Calculated properties

ordered GeSb<sub>2</sub>S<sub>1.5</sub>Te<sub>2.5</sub> (space group Cm), aluminum-on-germanium substitution (site 2 of 2), 1-in-6 replacement by HSE06 (remark: doubtful: it includes the strain energy of another functional's geometry) → substitution energy -0.97 eV
Al<sub>6</sub>CuNi<sub>2</sub>Pt<sub>3</sub> (space group P2/m), iron-on-nickel substitution, 1-in-4 replacement by HSE06 → electronic density of states near the Fermi level (within about 0.4 eV) 0.251 states/eV per atom, degree of spin polarisation around E<sub>F</sub> -4.94 %, maximum spin magnetic moment on a single atom 2.060 μB
Ca<sub>5</sub>SrO<sub>6</sub> (space group C2/m), (010) facet, 15.4 Å thick by BLYP+D3(BJ) → VBM depth below vacuum 2.93 eV
Mo<sub>8</sub>W<sub>2</sub>Nb (space group C2/m), neutral tungsten vacancy, calculated in a cell of 33 atoms by r2SCAN → electronic density of states near the Fermi level (within about 0.4 eV) 0.574 states/eV per atom
CrHf<sub>2</sub>N<sub>3</sub> (space group Immm), (001) facet, 18.4 Å thick by r2SCAN → electronic density of states near the Fermi level (within about 0.2 eV) 0.234 states/eV per atom, degree of spin polarisation around E<sub>F</sub> 2.45 %, maximum spin magnetic moment on a single atom 2.688 μB
Ni<sub>2</sub>CoRb<sub>2</sub>S<sub>4</sub> (space group Fmmm) by r2SCANh → calculated widest gap in the density of states around E<sub>F</sub> 1.547 eV, calculated highest occupied to lowest unoccupied eigenvalue gap 1.547 eV, maximum spin magnetic moment on a single atom 1.098 μB
NaMgLaWO6 (space group C2/m), Pb substituting for Na, 1 in 4 by DD-RSH-CAM → calculated widest gap in the density of states around E<sub>F</sub> 3.945 eV, calculated highest occupied to lowest unoccupied eigenvalue gap 0.000 eV, total magnetic moment per cell 1 μB, maximum spin magnetic moment on a single atom 0.235 μB
GaNi<sub>2</sub>La<sub>2</sub> (space group P4/mbm), iron-on-nickel substitution, 1-in-12 replacement by HSE06 → electronic density of states near the Fermi level (within about 0.4 eV) 0.536 states/eV per atom
TiMoS2Se2 (space group Pm), neutral Ti-on-Mo antisite (next to 5 S and 1 Se), 24-atom cell by GFN1-xTB (tight binding) → electronic density of states near the Fermi level (within about 0.4 eV) 0.685 states/eV per atom
NbTiZr<sub>2</sub>N<sub>4</sub> (space group P-6m2), (11-20) facet, 7.6 Å thick by HSE06 → calculated energy gap 0.00 eV
Bi<sub>4</sub>Rh<sub>2</sub>Mg (space group R-3m), (10-11) facet, 11.6 Å thick by HISS → calculated energy gap 0.00 eV
ZnMg<sub>4</sub>CdTe<sub>6</sub> (space group Cm) by SevenNet-l3i5+D3(BJ) (machine-learned potential) → volume per atom 32.6 Å^3/atom
BiInRh (space group F-43m), (110) facet, 20.5 Å thick by LDA → work function Φ 4.59 eV
ordered Hf<sub>0.375</sub>Zr<sub>0.375</sub>Ti<sub>0.25</sub>N (space group Cm), neutral nitrogen vacancy (next to 4 Hf, 1 Ti and 1 Zr), 48-atom simulation cell, with respect to the elemental phases by PET-MAD-S 1.6 (machine-learned potential) → defect formation energy 3.27 eV
Hf10VSnSb4 (space group C2), Bi substituting for Sb, 1 in 8 by rev-vdW-DF2 (remark: doubtful: it includes the strain energy of another functional's geometry) → substitution energy 0.95 eV
Ba<sub>2</sub>H<sub>2</sub>Br<sub>3</sub>Cl (space group Pm) by evGW@r2SCAN → calculated energy gap 7.87 eV
VCr7Fe (space group Fmm2) by PBEsol → magnetization M 0.06 μ_B/atom
Nb2Co3Ag (space group Ama2), (010) surface, 8.3 Å film by HSE06 → work function Φ 3.79 eV
SnRhLa (space group P-62m), (10-10) facet, 19.3 Å thick by PBEsol → work function Φ 2.79 eV
Fe<sub>4</sub>MoV<sub>5</sub> (space group P4/mmm), (110) facet, 8.2 Å thick by vdW-DF2 (remark: doubtful) → work function Φ 4.92 eV
PdRh<sub>8</sub> (space group I4/mmm), (110) facet, 11.4 Å thick by rVV10 (remark: doubtful: it includes the strain energy of another functional's geometry) → surface energy 2.66 J/m2
Cd<sub>15</sub>YSe<sub>16</sub> (space group Im-3m) by PBEsol → electronic density of states near the Fermi level (within about 0.4 eV) 0.068 states/eV per atom
Hf<sub>5</sub>N<sub>4</sub> (space group I4/m) by r2SCAN → lattice parameter a 7.110 angstrom, length of lattice vector c 4.574 angstrom, density 13.62 g/cm^3, mean nearest-neighbour distance 2.204 angstrom, smallest interatomic separation 2.196 angstrom
CoCs<sub>2</sub>Se<sub>2</sub>F (space group P-3m1) by r2SCAN+rVV10 (remark: doubtful: a label or description may not fit the structure that was computed) → average electron effective mass 0.77 m0